NiPS3 (C2/m) | rVV10 | minimum first-shell distance around Ni 2.465 Å | d_max from Ni to its first coordination shell 2.467 Å